First-principles data

## (010)-oriented HZO surface (Cmmm), thickness t = 13.8 Å
DFT (PBE) results
electron affinity: 3.9 eV

## (110)-oriented zinc-blende SiGe surface (F-43m), hydrogen-terminated film, 9.9 Å thick
DFT (PBE) results
electron affinity: 3.4 eV

## (11-20)-oriented bismuth antimonide surface (R3m), thickness t = 13.3 Å
DFT (PBEsol) results
electron affinity: 4.3 eV

## BiSbS3 (R3m), sheet, 3 layers
HSE06@PBE results
remark: doubtful
electron affinity: 5.0 eV

## GeSb2S4, ultrathin sheet
rev-vdW-DF2 results
remark: doubtful
electron affinity: 6.1 eV

## (11-20)-oriented indium sulfide surface (R-3), thickness t = 9.7 Å
DFT (r2SCAN) results
electron affinity: 5.2 eV

## BiSbTe3 (R3m), ultrathin sheet, number of layers: 3
HSE06@PBE results
remark: doubtful
electron affinity: 4.2 eV

## BiSbSeTe2 (C2/m), sheet, 2 layers
HSE06@PBE results
electron affinity: 4.3 eV